Simulation summary

LaAuO3 (Pbcm, no. 57), element: Au; r2SCAN, harmonic; r2SCAN rms vibrational amplitude of Au per Cartesian direction at 298 K: 0.068 Å